{"formula": "Ca2Pt4NiGe3", "sg": "P-4m2", "case": "neutral Ca vacancy, 30-atom cell, from the pure elements", "xc": "GGA-PBEsol", "defect formation energy [eV]": 3.47}
{"formula": "Ti6AuGa5", "sg": "Immm", "case": "(001) surface, 17.7 Å film", "xc": "HISS", "work function [eV]": 4.20}
{"formula": "Sr (strontium)", "sg": "Im-3m, no. 229", "xc": "r²SCAN", "lattice constant a [Å]": 4.812, "density [g/cm³]": 2.612, "mean distance to the nearest neighbour [Å]": 4.167, "shortest distance between two atoms [Å]": 4.167, "measured": "a = 4.85 Å (γ, bcc, high-temperature phase, stable above 813 K), density = 2.52 g/cm³ (γ, bcc, high-temperature phase, actual measurement temperature unclear)"}
{"formula": "SrS2 (strontium disulfide)", "sg": "C2/c, no. 15", "case": "Cl substituting for S (Cl_S), site fraction 1/16", "xc": "GGA-PBEsol", "remark": "doubtful", "net spin moment of the cell [μB]": 0.333, "largest spin moment on one atom [μB]": 0.096}
{"formula": "NiAgBi2", "sg": "P-3m1, no. 164", "xc": "LDA", "elastic Debye temperature [K]": 197.4}
{"formula": "CrFeNi14", "sg": "P4/mmm", "case": "Pd substituting for Ni (site 1 of 5), 1 in 28", "xc": "r2SCAN+rVV10", "substitution energy [eV]": 0.24}
{"formula": "Ir5Sn7", "sg": "I4mm, no. 107", "case": "Pt substituting for Ir (Pt_Ir) (9-fold site), site fraction 1/15", "xc": "SCAN+rVV10", "remark": "doubtful: it includes the strain energy of another functional's geometry", "substitution energy [eV]": -0.49}
{"formula": "La2O", "sg": "P4/mmm, no. 123", "case": "N substituting for O (N_O), site fraction 1/8", "xc": "GGA-PBEsol", "substitution energy [eV]": 3.01}
{"formula": "Ti3Mo2Pt(110)", "sg": "P4/mmm, no. 123", "case": "slab thickness = 6.7 Å", "xc": "PET-OMat-S (machine-learned potential)", "surface energy [J/m²]": 2.00}
{"formula": "Mg2Zn2Se3Te", "sg": "Cm, no. 8", "xc": "HSE", "computed widest gap near the Fermi level [eV]": 2.436, "computed gap between filled and empty levels [eV]": 2.436}
{"formula": "2H-tantalum disulfide", "case": "Sn substituting for Ta (Sn_Ta), site fraction 1/8", "xc": "rVV10", "substitution energy [eV]": 3.96}
{"formula": "CaV4O10", "sg": "Pm, no. 6", "case": "Hf substituting for vanadium (Hf_V) (site 2 of 4), site fraction 1/8", "xc": "HSE", "remark": "doubtful: it includes the strain energy of another functional's geometry", "substitution energy [eV]": -1.25}
{"formula": "K2AgAuZrTe4", "sg": "C222, no. 21", "xc": "SCAN+rVV10", "volume [Å³ per atom]": 32.0}
{"formula": "Al3GaPAs2Sb", "sg": "P1, no. 1", "xc": "r²SCAN", "remark": "doubtful", "mean electron mass [electron masses]": 0.23}
{"formula": "Ga8P5As3", "sg": "P1, no. 1", "case": "Sb substituting for As (Sb_As) (site 3 of 3), site fraction 1/6", "xc": "r2SCAN+D3(BJ)-ATM", "computed widest gap near the Fermi level [eV]": 1.422, "computed gap between filled and empty levels [eV]": 1.422}
{"formula": "Ga3AlP2Sb2", "sg": "R3m, no. 160", "case": "Zn substituting for Ga (Zn_Ga) (site 1 of 3), site fraction 1/12", "xc": "HSE", "substitution energy [eV]": 0.31}
{"formula": "YGaAlN3", "sg": "Imm2, no. 44", "xc": "GGA-PBEsol", "static permittivity": 11.8}
{"formula": "HfS2 (hafnium disulfide)", "sg": "R-3m, no. 166", "case": "atomically thin sheet, 3L", "xc": "HSE12", "electron affinity [eV]": 4.91}
{"formula": "La2AuCu4Si3", "sg": "C222, no. 21", "case": "Ga substituting for Si (Ga_Si) (5-fold site), site fraction 1/9", "xc": "r²SCAN", "density of states within about 0.4 eV of the Fermi level [states/eV per atom]": 0.416}
{"formula": "Zr4AlAs(101)", "sg": "P4/mcc, no. 124", "case": "slab thickness = 8.4 Å", "xc": "HISS", "computed band gap [eV]": 0.00}
{"formula": "Ir3Rh5(110)", "sg": "P4/mmm, no. 123", "case": "slab thickness = 7.6 Å", "xc": "r²SCAN", "surface energy [J/m²]": 2.94}
{"formula": "MoCoNi", "sg": "P3m1, no. 156", "xc": "r²SCAN", "density of states within about 0.2 eV of the Fermi level [states/eV per atom]": 1.137, "mean Fermi velocity [10⁵ m/s]": 3.246, "spin polarisation near the Fermi level [%]": -30.58, "largest spin moment on one atom [μB]": 1.581}
{"formula": "Li3Hg2In3S8", "sg": "P-4, no. 81", "xc": "r²SCAN", "mean electron mass [electron masses]": 0.23}
{"formula": "Eu2Ti2O5", "sg": "P4/mmm", "xc": "HSEsol", "computed band gap [eV]": 0.00}